1. orthorhombic ScZrCo2Al (space group Imm2): r²SCAN stiffness matrix element C11 191 GPa, stiffness matrix element C12 82.6 GPa, stiffness matrix element C13 101 GPa, stiffness matrix element C22 260 GPa, stiffness matrix element C23 76.1 GPa, stiffness matrix element C33 190 GPa
2. monoclinic SrZnV2O7 (space group P21/c): r²SCAN stiffness matrix element C46 -1.6 GPa
3. tetragonal Ca2Rh3IrAs4 (space group P-4m2): r²SCAN stiffness matrix element C11 166 GPa, stiffness matrix element C12 109 GPa, stiffness matrix element C13 116 GPa, stiffness matrix element C33 198 GPa, stiffness matrix element C44 48.2 GPa, stiffness matrix element C66 45.9 GPa
4. tetragonal Y8Ge5Sb (space group I-4): r²SCAN stiffness matrix element C16 3.4 GPa
5. Zr2AsSe6 (space group C2/m): r2SCAN+rVV10 stiffness matrix element C46 15.5 GPa
6. Y4IrTe2S (space group P2/m): r2SCAN+rVV10 stiffness matrix element C46 15.8 GPa
7. monoclinic AuV2Te6 (space group C2/m): r2SCAN+rVV10 stiffness matrix element C46 -5.9 GPa
8. orthorhombic Er3Cu4Si4 (space group Immm): r²SCAN stiffness matrix element C44 81.0 GPa, stiffness matrix element C55 84.9 GPa, stiffness matrix element C66 105 GPa
9. monoclinic Li2SrNpF8 (space group C2): r²SCAN stiffness matrix element C44 32.4 GPa, stiffness matrix element C55 22.2 GPa, stiffness matrix element C66 28.3 GPa, stiffness matrix element C15 12.9 GPa, stiffness matrix element C25 2.0 GPa, stiffness matrix element C35 -9.7 GPa
10. monoclinic Ba2AgIn2 (space group C2/m): r²SCAN stiffness matrix element C46 1.4 GPa
11. monoclinic ordered Mg0.5Cd0.5O (space group Cm): r²SCAN stiffness matrix element C44 41.8 GPa, stiffness matrix element C55 36.5 GPa, stiffness matrix element C66 21.4 GPa, stiffness matrix element C15 3.8 GPa, stiffness matrix element C25 13.3 GPa, stiffness matrix element C35 -23.6 GPa
12. orthorhombic AgBi2SnSe5 (space group Cmc21): r2SCAN+rVV10 stiffness matrix element C11 75.1 GPa, stiffness matrix element C12 27.5 GPa, stiffness matrix element C13 23.4 GPa, stiffness matrix element C22 60.8 GPa, stiffness matrix element C23 29.7 GPa, stiffness matrix element C33 46.1 GPa